## LaAlPbGe (P3m1, #156)
PBEsol+SOC results
remark: doubtful: it includes the strain energy of another functional's geometry
energy of mixing from LaAlGe2 and LaAlPb2 in the P-3m1 structure: 64.26 meV/atom